Computed values

Q: What does r²SCAN give for HfTi5N5 [C2/m]?
A: The formation energy is -1.81 eV per atom.

Q: What does r²SCANh give for Cs2VF5 [P4/mmm]?
A: The formation energy is -3.34 eV per atom.

Task: estimate the HSE06 result for scheelite-type potassium tetraoxoruthenate(VII).
Answer: formation energy -1.02 eV per atom

Task: estimate the r²SCAN result for Ba2LaFe3O9 [P-3m1].
Answer: formation energy -2.43 eV per atom

Task: estimate the r²SCAN result for BiMgO3 [R3].
Answer: formation energy -1.78 eV per atom

Q: What does r²SCAN give for disilver selenide (Ag2Se) [Pnma]?
A: The formation energy is -0.12 eV per atom.
Measurements on Ag2Se (P212121) find a formation enthalpy of -9 kcal/mol (298 K).

Q: What does r²SCAN give for Zn2Sn2As3N [C2]?
A: The formation energy is -0.13 eV per atom.

Q: What does r²SCAN give for Sr4V3O10 [I4/mmm]?
A: The formation energy is -3.04 eV per atom.